Relaxed structures from a DFT study of the reaction N-GaMe2* + NH3 + NH3 → N-GaMe(NH2)* + CH4 + NH3 (co-reactant's ligand exchange; following N-H* + GaMe3 → N-GaMe2* + CH4; the grafted Ga is bonded to one N and one NH2 of the surface) on β-Si3N4(0001) with 6.0 NH2 and 6.0 NH per nm²

They can include metastable forms, forms that only their symmetry keeps from distorting, and reference structures, such as a clean host or a free molecule. Many lattices were held, and may come from another functional. Learned potentials proposed many of the starting structures, and made any amorphous part.

A slab (2 C, 1 Ga, 56 H, 71 N and 45 Si atoms), relaxed in r2SCAN+rVV10 with the first 60 atoms held:
175
Lattice="13.1581 0 0 -6.5791 11.3953 0 0 0 27.5" pbc="T T F"
H 10.907 0.976 6
H 6.859 1.361 6
H 1.971 1.461 6
H 4.328 4.775 6
H 0.28 5.159 6
H 8.55 5.26 6
H -2.251 8.573 6
H 6.859 8.958 6
H 1.971 9.058 6
H 4.546 1.866 6.36
H -0.657 2.727 6.36
H 9.269 3.005 6.359
H -2.033 5.664 6.36
H 5.922 6.525 6.36
H 2.689 6.803 6.359
H 4.546 9.463 6.36
H -0.657 10.323 6.36
H -3.89 10.602 6.359
N 8.772 0 7.197
Si 10.487 0.212 7.197
Si 7.731 1.379 7.197
Si 1.52 2.207 7.197
N -0.203 2.392 7.197
N 4.609 2.426 7.197
N 8.752 2.779 7.197
N 2.193 3.798 7.197
Si 3.908 4.011 7.197
Si 1.152 5.177 7.197
Si 8.099 6.006 7.197
N -1.97 6.225 7.197
N 6.376 6.191 7.197
N 2.173 6.577 7.197
N -4.386 7.597 7.197
Si -2.672 7.809 7.197
Si 7.731 8.975 7.197
Si 1.52 9.804 7.197
N -0.203 9.989 7.197
N 4.609 10.023 7.197
N -4.406 10.375 7.197
N 4.386 0 8.649
N 10.985 1.02 8.649
N 1.97 1.372 8.649
N 6.783 1.406 8.649
Si 5.059 1.591 8.649
Si -1.152 2.42 8.649
Si 9.251 3.586 8.649
N -2.193 3.799 8.649
N 4.406 4.818 8.649
N 0.203 5.205 8.649
N 8.549 5.171 8.649
Si -1.52 5.389 8.649
Si 5.427 6.218 8.649
Si 2.672 7.384 8.649
N 4.386 7.597 8.649
N -2.173 8.617 8.649
N 1.97 8.969 8.649
N 6.782 9.003 8.649
Si 5.059 9.188 8.649
Si -1.152 10.017 8.649
Si -3.908 11.183 8.649
N 8.779 -0.001 10.128
Si 10.508 0.189 10.105
Si 7.746 1.391 10.097
Si 1.505 2.213 10.096
N -0.217 2.397 10.089
N 4.62 2.416 10.088
N 8.761 2.795 10.094
N 2.194 3.802 10.125
Si 3.915 3.999 10.097
Si 1.159 5.19 10.1
Si 8.087 6.012 10.099
N -1.966 6.213 10.091
N 6.362 6.194 10.092
N 2.186 6.588 10.091
N 8.764 7.605 10.135
Si -2.672 7.799 10.1
Si 7.719 8.994 10.123
Si 1.511 9.808 10.088
N -0.212 9.986 10.088
N 4.621 9.995 10.13
N -4.404 10.39 10.089
N 1.963 1.385 11.543
Si 5.085 1.58 11.537
Si 5.419 6.206 11.549
Si 2.685 7.394 11.544
N 1.956 8.966 11.539
Si -1.165 10.001 11.54
Si -3.897 11.213 11.529
N 4.399 0 11.612
N 11.005 0.994 11.552
N 6.802 1.422 11.553
Si -1.162 2.411 11.551
Si 9.247 3.609 11.555
N -2.191 3.802 11.641
N 4.424 4.791 11.551
N 0.219 5.234 11.557
N 8.531 5.181 11.553
Si -1.504 5.39 11.552
N -2.16 8.596 11.551
N 6.796 9.042 11.606
N 4.395 7.594 11.661
Si 5.063 9.205 11.657
N 4.566 2.419 12.925
N -0.137 2.459 12.916
N 8.76 2.741 12.942
N 6.432 6.218 12.927
N -2.023 6.253 12.933
N 2.215 6.51 12.938
N -0.157 10.031 12.921
N -4.355 10.353 12.911
Si 10.506 0.217 13.026
Si 7.735 1.38 13.009
Si 1.548 2.213 13.007
Si 3.911 3.993 13.003
Si 1.154 5.157 13.017
Si 8.128 6.023 13.013
Si -2.677 7.83 13.019
Si 1.533 9.846 12.954
Si 7.777 9.009 13.052
N 4.518 10.009 13.079
N 8.782 0.015 13.167
N 2.209 3.799 13.161
N -4.381 7.608 13.167
H 4.116 1.792 13.595
H 9.554 2.635 13.584
H -0.454 3.158 13.592
H -2.465 5.621 13.604
H 3.017 6.388 13.562
H 6.013 6.8 13.645
H -3.623 10.353 13.618
H -0.514 10.686 13.614
H 1.789 7.904 14.177
N 10.929 1.261 14.335
N 2.103 1.383 14.418
H 11.905 1.526 14.372
N 4.375 4.842 14.416
N 0.157 5.125 14.421
N 8.688 5.197 14.419
H -0.574 5.828 14.417
N -2.242 8.727 14.428
N 1.979 8.896 14.375
N 6.753 1.331 14.453
H 6.032 2.047 14.47
H 8.426 4.23 14.546
H 1.79 0.433 14.566
H 5.357 4.971 14.606
N 7.063 9.207 14.599
H -1.267 8.85 14.662
H 6.419 9.983 14.688
Ga 3.947 9.236 14.811
H 6.731 8.421 15.134
H 10.608 0.959 15.242
H -2.806 8.513 15.24
H 1.405 9.198 15.172
H 7.349 1.444 15.269
H 2.022 1.931 15.265
H 3.849 4.647 15.256
H 0.685 5.208 15.287
H 8.669 5.724 15.282
H 5.307 6.93 15.315
C 4.619 7.633 15.775
H -0.116 10.9 15.844
H 3.747 7.046 16.081
H 2.832 11.225 16.177
C 3.613 10.477 16.357
N 0.055 10.114 16.477
H 5.088 8.029 16.683
H 0.849 7.628 16.79
H 4.502 10.981 16.75
H -0.836 9.901 16.913
N 1.197 6.734 17.131
H 3.247 9.817 17.155
H 0.665 10.463 17.211
H 2.046 6.939 17.65
H 0.518 6.401 17.808

A slab (2 C, 1 Ga, 56 H, 71 N and 45 Si atoms), relaxed in r2SCAN+rVV10 with the first 60 atoms held:
175
Lattice="13.1581 0 0 -6.5791 11.3953 0 0 0 27.5" pbc="T T F"
H 10.907 0.976 6
H 6.859 1.361 6
H 1.971 1.461 6
H 4.328 4.775 6
H 0.28 5.159 6
H 8.55 5.26 6
H -2.251 8.573 6
H 6.859 8.958 6
H 1.971 9.058 6
H 4.546 1.866 6.36
H -0.657 2.727 6.36
H 9.268 3.005 6.359
H -2.033 5.664 6.36
H 5.922 6.525 6.36
H 2.69 6.803 6.359
H 4.546 9.463 6.36
H -0.657 10.323 6.36
H -3.89 10.602 6.359
N 8.772 0 7.197
Si 10.487 0.212 7.197
Si 7.731 1.378 7.197
Si 1.52 2.207 7.197
N -0.203 2.392 7.197
N 4.609 2.426 7.197
N 8.752 2.779 7.197
N 2.193 3.798 7.197
Si 3.908 4.011 7.197
Si 1.152 5.177 7.197
Si 8.099 6.006 7.197
N -1.97 6.225 7.197
N 6.376 6.19 7.197
N 2.173 6.577 7.197
N -4.386 7.597 7.197
Si -2.672 7.809 7.197
Si 7.731 8.975 7.197
Si 1.52 9.804 7.197
N -0.203 9.989 7.197
N 4.609 10.023 7.197
N -4.406 10.375 7.197
N 4.386 0 8.649
N 10.985 1.02 8.649
N 1.97 1.372 8.649
N 6.782 1.406 8.649
Si 5.059 1.591 8.649
Si -1.152 2.42 8.649
Si 9.251 3.586 8.649
N -2.193 3.798 8.649
N 4.406 4.818 8.649
N 0.203 5.205 8.649
N 8.549 5.171 8.649
Si -1.52 5.39 8.649
Si 5.427 6.218 8.649
Si 2.672 7.384 8.649
N 4.386 7.597 8.649
N -2.173 8.617 8.649
N 1.97 8.969 8.649
N 6.782 9.003 8.649
Si 5.059 9.188 8.649
Si -1.152 10.017 8.649
Si -3.908 11.183 8.649
Si 10.506 0.187 10.103
Si 7.747 1.39 10.095
Si 1.505 2.212 10.095
N -0.218 2.396 10.089
N 4.619 2.416 10.088
N 8.761 2.795 10.093
N 2.194 3.802 10.127
Si 3.915 3.999 10.098
Si 1.16 5.19 10.099
Si 8.087 6.012 10.1
N -1.964 6.213 10.093
N 6.361 6.193 10.094
N 2.187 6.589 10.093
N 8.764 7.605 10.135
Si -2.671 7.799 10.101
Si 7.719 8.994 10.123
Si 1.511 9.806 10.091
N -0.213 9.985 10.09
N 4.621 9.994 10.131
N -4.405 10.389 10.089
N 2.199 11.393 10.126
N 10.998 0.995 11.548
N 1.963 1.382 11.542
N 6.802 1.422 11.546
Si 5.087 1.578 11.534
Si -1.166 2.407 11.547
Si 2.683 7.397 11.547
N 1.952 8.968 11.546
Si -1.163 10.001 11.544
Si -3.895 11.211 11.528
Si 9.246 3.608 11.553
N -2.192 3.801 11.641
N 4.419 4.794 11.553
N 0.221 5.231 11.556
N 8.533 5.181 11.552
Si -1.503 5.387 11.554
Si 5.418 6.208 11.551
N -2.158 8.594 11.554
N 6.796 9.04 11.607
N -2.179 11.394 11.613
N 4.393 7.596 11.665
Si 5.062 9.209 11.66
N 4.565 2.421 12.916
N -0.14 2.451 12.91
N 8.75 2.747 12.939
N 6.432 6.218 12.929
N -2.007 6.25 12.94
N 2.21 6.507 12.939
N -0.162 10.029 12.93
N -4.353 10.348 12.91
Si 10.499 0.22 13.024
Si 7.73 1.383 13.005
Si 1.544 2.207 13.004
Si 3.909 3.989 13.001
Si 1.156 5.153 13.011
Si 8.129 6.019 13.014
Si -2.671 7.824 13.021
Si 1.53 9.845 12.968
Si 7.78 9.002 13.051
N 4.521 10.016 13.08
N 8.774 0.018 13.168
N 2.205 3.794 13.173
N -4.376 7.602 13.166
H 4.155 1.791 13.606
H 9.541 2.642 13.586
H -0.47 3.144 13.584
H -2.436 5.618 13.619
H 3.01 6.389 13.567
H 6.021 6.808 13.645
H -3.611 10.333 13.607
H -0.505 10.699 13.617
H 1.814 7.916 14.177
N 10.912 1.275 14.33
N 6.729 1.328 14.428
N 2.082 1.372 14.417
H 11.894 1.508 14.399
N 4.387 4.825 14.419
N 0.159 5.097 14.419
N 8.685 5.196 14.424
N -2.241 8.716 14.437
N 1.987 8.908 14.386
H -0.523 5.833 14.542
H 1.761 0.421 14.55
H 6.131 2.138 14.552
H 8.424 4.229 14.554
H 5.375 4.96 14.581
H -1.264 8.886 14.639
N 7.065 9.197 14.598
H 6.406 9.961 14.683
Ga 3.946 9.246 14.82
H 6.743 8.406 15.133
H 10.554 0.987 15.227
H 1.417 9.164 15.218
H 7.279 1.162 15.265
H 1.99 1.911 15.27
H 3.898 4.586 15.27
H 0.648 4.891 15.279
H 8.652 5.726 15.284
H 5.208 6.878 15.275
H -2.742 8.421 15.266
H 5.058 0.331 15.582
C 4.62 7.639 15.775
H -2.762 10.747 15.924
H 3.745 7.126 16.193
H 2.894 11.216 16.266
C 3.712 10.495 16.376
N -2.009 11.274 16.357
H 5.195 8.029 16.623
H 4.62 11.032 16.671
N 0.378 9.435 16.841
H -0.459 10.032 16.83
H 4.133 0.621 16.894
H 3.451 9.838 17.215
H 0.121 8.567 17.3
H 1.057 9.886 17.447

A slab (1 C, 1 Ga, 49 H, 70 N and 45 Si atoms), relaxed in r2SCAN+rVV10 with the first 60 atoms held:
166
Lattice="13.1581 0 0 -6.5791 11.3953 0 0 0 27.5" pbc="T T F"
H 10.907 0.976 6
H 6.859 1.361 6
H 1.971 1.461 6
H 4.328 4.775 6
H 0.28 5.159 6
H 8.55 5.26 6
H -2.251 8.573 6
H 6.859 8.958 6
H 1.971 9.058 6
H 4.546 1.866 6.36
H -0.657 2.727 6.36
H 9.269 3.005 6.359
H -2.033 5.664 6.36
H 5.922 6.525 6.36
H 2.689 6.803 6.359
H 4.546 9.463 6.36
H -0.657 10.323 6.36
H -3.89 10.602 6.359
N 8.772 0 7.197
Si 10.487 0.212 7.197
Si 7.731 1.379 7.197
Si 1.52 2.207 7.197
N -0.203 2.392 7.197
N 4.609 2.426 7.197
N 8.752 2.779 7.197
N 2.193 3.798 7.197
Si 3.908 4.011 7.197
Si 1.152 5.177 7.197
Si 8.099 6.006 7.197
N -1.97 6.225 7.197
N 6.376 6.191 7.197
N 2.173 6.577 7.197
N -4.386 7.597 7.197
Si -2.672 7.809 7.197
Si 7.731 8.975 7.197
Si 1.52 9.804 7.197
N -0.203 9.989 7.197
N 4.609 10.023 7.197
N -4.406 10.375 7.197
N 4.386 0 8.649
N 10.985 1.02 8.649
N 1.97 1.372 8.649
N 6.783 1.406 8.649
Si 5.059 1.591 8.649
Si -1.152 2.42 8.649
Si 9.251 3.586 8.649
N -2.193 3.799 8.649
N 4.406 4.818 8.649
N 0.203 5.205 8.649
N 8.549 5.171 8.649
Si -1.52 5.389 8.649
Si 5.427 6.218 8.649
Si 2.672 7.384 8.649
N 4.386 7.597 8.649
N -2.173 8.617 8.649
N 1.97 8.969 8.649
N 6.782 9.003 8.649
Si 5.059 9.188 8.649
Si -1.152 10.017 8.649
Si -3.908 11.183 8.649
Si 10.504 0.189 10.101
Si 7.747 1.392 10.097
Si 1.506 2.211 10.096
N -0.218 2.397 10.09
N 4.621 2.418 10.088
N 8.762 2.795 10.094
N 2.194 3.801 10.128
Si 3.915 4 10.099
Si 1.157 5.188 10.099
Si 8.086 6.012 10.101
N -1.965 6.212 10.092
N 6.358 6.192 10.099
N 2.183 6.589 10.093
N 8.765 7.603 10.127
Si -2.672 7.797 10.1
Si 7.722 8.992 10.121
Si 1.509 9.808 10.087
N -0.213 9.984 10.089
N 4.618 9.996 10.123
N -4.403 10.389 10.087
N 2.198 11.394 10.128
N 10.995 1.001 11.545
N 1.962 1.381 11.543
N 6.803 1.423 11.55
Si 5.087 1.574 11.533
Si -1.166 2.411 11.548
Si 2.679 7.395 11.545
N 1.952 8.968 11.544
Si -1.164 9.995 11.544
Si -3.895 11.207 11.529
Si 9.244 3.611 11.556
N -2.194 3.802 11.645
N 4.412 4.798 11.56
N 0.216 5.227 11.554
N 8.531 5.182 11.553
Si -1.508 5.39 11.556
Si 5.422 6.209 11.565
N -2.157 8.591 11.551
N 6.797 9.038 11.599
Si 5.068 9.203 11.638
N -2.177 11.391 11.608
N 4.387 7.595 11.665
N -0.145 2.439 12.917
N 4.556 2.411 12.915
N 8.749 2.747 12.943
N 6.421 6.208 12.949
N -2.009 6.255 12.942
N 2.184 6.519 12.941
N -0.16 10.027 12.934
N -4.35 10.35 12.912
Si 10.5 0.223 13.015
Si 7.726 1.388 13.014
Si 1.542 2.202 13.008
Si 3.903 3.979 12.996
Si 1.144 5.149 13.012
Si 8.117 6.019 13.017
Si -2.685 7.825 13.019
Si 1.53 9.857 12.951
N 4.517 10.019 13.041
N -4.386 7.602 13.142
Si 7.774 9.008 13.056
N 8.777 0.021 13.175
N 2.199 3.794 13.171
H 4.128 1.778 13.593
H 9.531 2.66 13.599
H -0.477 3.128 13.594
H -2.448 5.625 13.618
H 2.97 6.411 13.581
H -3.6 10.318 13.602
H -0.493 10.729 13.598
H 6.009 6.725 13.731
H 1.777 7.943 14.257
N 10.915 1.237 14.351
N 6.72 1.289 14.42
N 2.098 1.377 14.419
H 11.896 1.468 14.438
N 0.149 5.088 14.418
N 8.69 5.204 14.426
N -2.268 8.732 14.42
N 2.013 8.933 14.393
H 1.831 0.409 14.544
H 6.028 2.017 14.538
N 4.39 4.775 14.452
H -0.552 5.807 14.536
H 8.408 4.244 14.566
H 5.39 4.873 14.587
H -1.306 8.948 14.626
N 7.077 9.209 14.605
Ga 4.04 9.205 14.735
H 6.567 10.08 14.71
H 4.378 6.666 14.904
H 6.511 8.451 14.988
H 10.543 0.935 15.239
N 4.768 7.542 15.246
H -2.829 8.57 15.244
H 1.535 9.284 15.219
H 7.234 1.131 15.278
H 1.999 1.9 15.279
H 3.959 4.371 15.276
H 0.629 4.877 15.283
H 8.624 5.747 15.278
H 4.738 7.482 16.26
C 3.99 10.289 16.401
H 3.155 10.997 16.427
H 4.91 10.842 16.605
H 3.838 9.594 17.236

A slab (1 C, 1 Ga, 49 H, 70 N and 45 Si atoms), relaxed in r2SCAN+rVV10 with the first 60 atoms held:
166
Lattice="13.1581 0 0 -6.5791 11.3953 0 0 0 27.5" pbc="T T F"
H 10.907 0.976 6
H 6.859 1.361 6
H 1.971 1.461 6
H 4.328 4.775 6
H 0.28 5.159 6
H 8.55 5.26 6
H -2.251 8.573 6
H 6.859 8.958 6
H 1.971 9.058 6
H 4.546 1.866 6.36
H -0.657 2.727 6.36
H 9.269 3.005 6.359
H -2.033 5.664 6.36
H 5.922 6.525 6.36
H 2.689 6.803 6.359
H 4.546 9.463 6.36
H -0.657 10.323 6.36
H -3.89 10.602 6.359
N 8.772 0 7.197
Si 10.487 0.212 7.197
Si 7.731 1.379 7.197
Si 1.52 2.207 7.197
N -0.203 2.392 7.197
N 4.609 2.426 7.197
N 8.752 2.779 7.197
N 2.193 3.798 7.197
Si 3.908 4.011 7.197
Si 1.152 5.177 7.197
Si 8.099 6.006 7.197
N -1.97 6.225 7.197
N 6.376 6.191 7.197
N 2.173 6.577 7.197
N -4.386 7.597 7.197
Si -2.672 7.809 7.197
Si 7.731 8.975 7.197
Si 1.52 9.804 7.197
N -0.203 9.989 7.197
N 4.609 10.023 7.197
N -4.406 10.375 7.197
N 4.386 0 8.649
N 10.985 1.02 8.649
N 1.97 1.372 8.649
N 6.783 1.406 8.649
Si 5.059 1.591 8.649
Si -1.152 2.42 8.649
Si 9.251 3.586 8.649
N -2.193 3.799 8.649
N 4.406 4.818 8.649
N 0.203 5.205 8.649
N 8.549 5.171 8.649
Si -1.52 5.389 8.649
Si 5.427 6.218 8.649
Si 2.672 7.384 8.649
N 4.386 7.597 8.649
N -2.173 8.617 8.649
N 1.97 8.969 8.649
N 6.782 9.003 8.649
Si 5.059 9.188 8.649
Si -1.152 10.017 8.649
Si -3.908 11.183 8.649
N 8.776 0.001 10.124
Si 10.5 0.198 10.098
Si 7.745 1.394 10.096
Si 1.508 2.21 10.098
N -0.216 2.4 10.089
N 4.614 2.41 10.087
N 8.759 2.8 10.096
N 2.192 3.8 10.123
Si 3.913 3.998 10.106
Si 1.159 5.189 10.102
Si 8.085 6.01 10.101
N -1.96 6.213 10.096
N 6.361 6.191 10.096
N 2.181 6.591 10.095
N -4.389 7.603 10.136
Si -2.667 7.796 10.102
Si 7.728 8.99 10.108
Si 1.511 9.809 10.091
N -0.215 9.978 10.094
N 4.616 10.005 10.109
N -4.403 10.388 10.093
N 10.991 1.015 11.536
N 1.958 1.376 11.548
N 6.798 1.414 11.544
Si 5.078 1.563 11.531
Si -1.158 2.416 11.549
Si 2.68 7.399 11.547
N 1.965 8.977 11.546
Si -3.909 11.201 11.548
Si 9.248 3.615 11.556
N -2.188 3.807 11.648
N 4.412 4.789 11.564
N 0.227 5.241 11.564
N 8.536 5.191 11.559
Si -1.497 5.394 11.562
Si 5.41 6.199 11.553
N 4.388 7.596 11.64
N -2.165 8.59 11.563
N 6.786 9.024 11.57
Si 5.055 9.201 11.606
Si -1.157 9.99 11.554
N -2.187 11.374 11.628
N -0.136 2.438 12.919
N 4.563 2.393 12.909
N 8.742 2.755 12.941
N 6.42 6.226 12.927
N -2.021 6.251 12.948
N -0.142 10.017 12.941
N -4.398 10.33 12.935
Si 10.501 0.232 13.002
Si 7.721 1.39 13.009
Si 1.557 2.223 13.009
Si 3.935 3.967 13.038
Si 1.173 5.166 13.02
Si 8.104 6.011 13.026
N 2.2 6.541 12.954
Si -2.688 7.822 13.026
Si 7.731 8.972 13.01
Si 1.558 9.856 12.967
N 4.543 10.04 13
N 8.782 0.034 13.161
N 2.217 3.81 13.151
N 8.761 7.602 13.2
H 4.148 1.766 13.598
H 9.526 2.656 13.594
H -0.468 3.127 13.596
H -2.443 5.611 13.623
H 2.961 6.562 13.637
H -3.634 10.277 13.611
H -0.467 10.732 13.598
H 5.924 6.603 13.729
N 10.906 1.239 14.347
N 6.725 1.282 14.42
N 2.123 1.411 14.417
N 0.173 5.092 14.425
N 8.656 5.185 14.436
H 1.807 8.031 14.403
N -2.246 8.741 14.422
N 2.097 9.01 14.43
H 11.885 1.469 14.458
N 4.535 4.52 14.54
H -1.268 8.974 14.528
N 6.767 9.094 14.49
H 1.861 0.458 14.61
H 6.013 1.988 14.556
H 8.394 4.215 14.555
H 5.548 4.447 14.564
H -0.515 5.819 14.564
Ga 4.289 9.186 14.705
H 6.667 10.077 14.733
H 4.32 5.484 14.812
H 10.509 0.941 15.226
H 2.243 1.973 15.248
N 4.351 7.332 15.188
H 1.683 9.455 15.246
H 7.243 1.117 15.274
H 0.653 4.847 15.281
H 8.612 5.704 15.302
H -2.648 8.413 15.29
H 7.259 8.65 15.261
H 5.213 7.184 15.713
H 3.621 7.207 15.891
C 4.339 10.258 16.387
H 3.43 10.85 16.545
H 5.189 10.942 16.459
H 4.408 9.556 17.226

A slab (1 C, 1 Ga, 49 H, 70 N and 45 Si atoms), relaxed in r2SCAN+rVV10 with the first 60 atoms held:
166
Lattice="13.1581 0 0 -6.5791 11.3953 0 0 0 27.5" pbc="T T F"
H 10.907 0.976 6
H 6.859 1.361 6
H 1.971 1.461 6
H 4.328 4.775 6
H 0.28 5.159 6
H 8.55 5.26 6
H -2.251 8.573 6
H 6.859 8.958 6
H 1.971 9.058 6
H 4.546 1.866 6.36
H -0.657 2.727 6.36
H 9.269 3.005 6.359
H -2.033 5.664 6.36
H 5.922 6.525 6.36
H 2.689 6.803 6.359
H 4.546 9.463 6.36
H -0.657 10.323 6.36
H -3.89 10.602 6.359
N 8.772 0 7.197
Si 10.487 0.212 7.197
Si 7.731 1.379 7.197
Si 1.52 2.207 7.197
N -0.203 2.392 7.197
N 4.609 2.426 7.197
N 8.752 2.779 7.197
N 2.193 3.798 7.197
Si 3.908 4.011 7.197
Si 1.152 5.177 7.197
Si 8.099 6.006 7.197
N -1.97 6.225 7.197
N 6.376 6.191 7.197
N 2.173 6.577 7.197
N -4.386 7.597 7.197
Si -2.672 7.809 7.197
Si 7.731 8.975 7.197
Si 1.52 9.804 7.197
N -0.203 9.989 7.197
N 4.609 10.023 7.197
N -4.406 10.375 7.197
N 4.386 0 8.649
N 10.985 1.02 8.649
N 1.97 1.372 8.649
N 6.783 1.406 8.649
Si 5.059 1.591 8.649
Si -1.152 2.42 8.649
Si 9.251 3.586 8.649
N -2.193 3.799 8.649
N 4.406 4.818 8.649
N 0.203 5.205 8.649
N 8.549 5.171 8.649
Si -1.52 5.389 8.649
Si 5.427 6.218 8.649
Si 2.672 7.384 8.649
N 4.386 7.597 8.649
N -2.173 8.617 8.649
N 1.97 8.969 8.649
N 6.782 9.003 8.649
Si 5.059 9.188 8.649
Si -1.152 10.017 8.649
Si -3.908 11.183 8.649
N 8.775 -0.001 10.129
Si 10.502 0.192 10.1
Si 7.744 1.393 10.097
Si 1.507 2.212 10.096
N -0.216 2.396 10.089
N 4.619 2.418 10.09
N 8.765 2.792 10.093
N 2.194 3.802 10.124
Si 3.914 4.004 10.107
Si 1.158 5.188 10.101
Si 8.093 6.01 10.097
N -1.957 6.214 10.093
N 6.363 6.195 10.102
N 2.182 6.589 10.096
N 8.767 7.603 10.121
Si -2.67 7.795 10.097
Si 7.721 8.986 10.118
Si 1.508 9.808 10.087
N -0.215 9.985 10.09
N 4.619 10 10.12
N -4.412 10.388 10.088
N 10.994 1.003 11.544
N 1.954 1.379 11.543
N 6.796 1.426 11.548
Si 5.077 1.57 11.534
Si -1.16 2.409 11.549
Si 9.26 3.612 11.547
N 8.58 5.191 11.536
N -2.164 8.591 11.549
N 1.951 8.971 11.545
Si -1.175 9.997 11.539
Si -3.911 11.203 11.533
N -2.18 3.801 11.645
N 4.408 4.795 11.579
N 0.225 5.232 11.56
Si -1.499 5.392 11.558
Si 5.424 6.206 11.567
Si 2.678 7.394 11.55
N 4.386 7.593 11.643
N 6.788 9.008 11.596
Si 5.06 9.196 11.629
N -2.192 11.386 11.606
N -0.152 2.427 12.927
N 4.538 2.383 12.927
N 8.753 2.751 12.933
N -2.002 6.258 12.945
Si 1.514 9.867 12.942
N -0.175 10.035 12.927
N -4.383 10.345 12.915
Si 10.496 0.224 13.009
Si 7.726 1.394 13.007
Si 1.536 2.205 13.006
Si 3.905 3.959 13.018
Si 1.159 5.162 13.019
Si 8.125 6.007 13.002
N 6.421 6.152 12.961
N 2.191 6.532 12.954
Si -2.69 7.823 13.012
N 4.512 10.02 13.029
N 2.194 3.794 13.149
N 8.765 7.592 13.128
Si 7.757 8.987 13.051
N 8.773 0.026 13.162
H 4.073 1.741 13.571
H 9.527 2.669 13.598
H -0.479 3.127 13.596
H 6 5.492 13.638
H -2.434 5.627 13.623
H -3.638 10.318 13.611
H -0.505 10.736 13.593
H 2.902 6.601 13.69
N 10.905 1.216 14.364
N 6.726 1.295 14.417
N 2.104 1.385 14.418
N 0.164 5.089 14.427
N 8.679 5.189 14.416
H 5.193 7.091 14.36
H 1.706 8.007 14.361
N -2.287 8.738 14.413
N 1.971 8.993 14.419
H 11.884 1.455 14.458
H 6.014 2.01 14.498
N 4.591 4.592 14.473
H 1.812 0.428 14.568
H 8.386 4.231 14.551
H -0.53 5.811 14.557
H -1.323 8.953 14.615
N 7.058 9.175 14.608
Ga 4.01 9.195 14.704
H 6.508 10.015 14.741
H 4.218 5.448 14.883
N 4.433 7.381 14.976
H 6.593 8.391 15.043
H 10.528 0.901 15.246
H 4.706 3.879 15.182
H -2.834 8.551 15.242
H 1.51 9.417 15.22
H 7.246 1.194 15.28
H 2.044 1.93 15.268
H 0.649 4.867 15.286
H 8.591 5.731 15.266
H 4.763 7.245 15.929
C 4.074 10.184 16.421
H 3.25 10.898 16.536
H 5.01 10.724 16.588
H 3.971 9.452 17.231
